Zr(NEtMe)4 adsorbed on amorphous SiO2 with 4.1 OH per nm², undissociated, 0.69 molecules/nm²; r²SCAN+rVV10 (remark: one small patch, and a learned potential made the glass; the surface is metastable, as it has a lower form; at best metastable, as a reacted form is lower in r2SCAN+rVV10); deformation energy of the surface 0.39 eV; deformation energy of the adsorbate 0.37 eV; interaction energy of the deformed adsorbate and surface -2.24 eV; nonlocal dispersion term of the adsorption energy -0.68 eV